DFT results

Calculations on chalcopyrite CuBSe2 with r²SCAN yield a sum of the elastic compliance constants s11 and s12 at 0 K of 7.27 1/TPa, an elastic compliance S13 at 0 K of -3.86 1/TPa and an elastic compliance S33 at 0 K of 11.4 1/TPa. Calculations on CuInTe2 [I-42d] with r2SCAN+rVV10 yield a sum of the elastic compliance constants s11 and s12 at 0 K of 16.6 1/TPa, an elastic compliance S13 at 0 K of -10.2 1/TPa and an elastic compliance S33 at 0 K of 27.2 1/TPa. With r²SCAN, we obtain for C40 niobium disilicide a sum of the elastic compliance constants s11 and s12 at 0 K of 2.52 1/TPa, an elastic compliance S13 at 0 K of -0.45 1/TPa and an elastic compliance S33 at 0 K of 2.37 1/TPa. Calculations on high-temperature barium metasilicate with r²SCAN yield an elastic compliance S11 at 0 K of 9.48 1/TPa, an elastic compliance S22 at 0 K of 12.4 1/TPa, an elastic compliance S33 at 0 K of 15.2 1/TPa, an elastic compliance S12 at 0 K of -3.38 1/TPa, an elastic compliance S13 at 0 K of -2.11 1/TPa and an elastic compliance S23 at 0 K of -4.47 1/TPa.